Computed values

Be-doped rock-salt MgO (8 Be replacing Mg in 16 formula units), lowest arrangement found, stress-free, space group I41/a, pseudocubic axes a ≤ b ≤ c by PBEsol on r2SCAN+rVV10 geometries (remark: this method missed its lab check; the rock-salt cell is probably only metastable; the rock-salt cell is far from its ideal form) => optical dielectric constant ε_opt (E ∥ a) 3.01, high-frequency dielectric constant along b 2.99, high-frequency dielectric constant along c 2.99